First-principles data

* VCo5 in Cmmm, (010) surface, 10.5 Å film: PBEsol+SOC (remark: doubtful) surface energy 3.01 J/m^2
* ordered PbSe0.5Te0.5 in Pmn21, orthorhombic, (100) surface, thickness t = 9.1 Å: HSE06 electron affinity χ 3.59 eV
* TiPbLa2O6 in R3, rhombohedral, Bi_Pb, substitution level 1/4: r2SCAN energy of substitution 1.13 eV
* Sn4Cu2Ni in C2/m, monoclinic, (010) surface, thickness t = 10.3 Å: HSE12 work function 4.46 eV
* SrRh4P3 in P4/mmm: r2SCAN electronic density of states near the Fermi level (within about 0.4 eV) 0.354 states/eV per atom
* Ir3Hf2Sc2 in R-3m, rhombohedral, Pd_Ir (11-fold site), substitution level 1/21: r2SCAN lattice parameter a 4.542 Å, cell length c 22.40 Å, average distance from the dopant site to its 11 nearest neighbors 2.921 Å, relative change in volume per atom 0.311 %
* HgAgF6 in P-1, triclinic, F_i^{×}, 32-atom supercell, referenced to the pure elements: PBEsol defect formation enthalpy ΔHf 0.55 eV
* Hf2VTe6 in C2/m, sheet, 2 layers: rVV10 work function 5.15 eV
* SrGeF6 (strontium hexafluorogermanate) in R-3, rhombohedral, Cu_i^{×}, cell size N_atoms = 32: PBEsol total magnetic moment per cell 1 μB, largest on-site spin moment 0.447 μB
* TaFe4Al3 in P4/mmm, neutral Ta-on-Al antisite (next to 5 Al, 8 Fe and 1 Ta), 32-atom cell, from the pure elements: r2SCAN (remark: doubtful: the cells may be in different spin or electronic states, so their differences needn't come from the stated change) defect formation enthalpy ΔHf -0.41 eV
* Sc8CS4 in R-3m, Zr substituting for Sc (4-fold site), 12.5% Zr: HSE06 electronic density of states near the Fermi level (within about 0.4 eV) 0.409 states/eV per atom
* BiSrSe2F in P4/nmm, tetragonal, ultrathin sheet, 1-layer: r2SCAN+D3(BJ) electron affinity χ 4.38 eV
* Mg4CdZn3O8 in P3m1, neutral O vacancy (site 2 of 8), 48-atom cell, from the pure elements: LDA (remark: doubtful: it includes the strain energy of another functional's geometry) defect formation enthalpy ΔHf 4.89 eV
* Nb4W5Mo in P4/mmm, (101) surface, 12.5 Å film: HSE06 work function 3.60 eV
* Ge2Si5 in C2/m, monoclinic, Sn_Si (site 3 of 5), substitution level 1/30: N12 theoretical largest gap near EF 0.659 eV, theoretical energy separation between the highest filled and lowest empty states 0.659 eV
* Ni3RuV4Zr4 in Amm2, orthorhombic: HSE06 electronic density of states near the Fermi level (within about 0.4 eV) 0.792 states/eV per atom
* In2GaP3 in Cm, Si substituting for P (site 1 of 6), 16.7% Si: HSE06 theoretical largest gap near EF 0.963 eV, theoretical energy separation between the highest filled and lowest empty states 0.000 eV
* CsO2Cl in Cmcm, orthorhombic, (100) surface, thickness t = 16.2 Å: PBEsol+D3 electron affinity χ 2.07 eV
* NiCo2Fe2 in I4mm, tetragonal: r2SCAN heat of formation -0.01 eV atom⁻¹
* La2GaAl5 in Amm2, (010) surface, 16.5 Å film: HSEsol+SOC (remark: doubtful) electronic density of states near the Fermi level (within about 0.2 eV) 0.389 states/eV per atom
* Zr6C2O in Pnnm, orthorhombic: SevenNet-l3i5 (machine-learned potential) heat of formation -0.97 eV atom⁻¹
* ordered Cs1.75K0.25CdPb in P1, triclinic, widely separated impurity pair: BEEF-vdW (remark: doubtful: it includes the strain energy of another functional's geometry) pair binding energy (negative = bound) -0.015 eV
* Sc4As3Te in P63/mmc, hexagonal, Pb_As (site 1 of 2), substitution level 1/18: PBEsol energy of substitution 2.57 eV
* Ag5Se2S in Imm2, orthorhombic, (100) surface, thickness t = 8.8 Å: LDA (remark: doubtful: the cells may differ in a second way, such as a distortion that only some of them made, so their differences needn't come from the stated change) work function 5.48 eV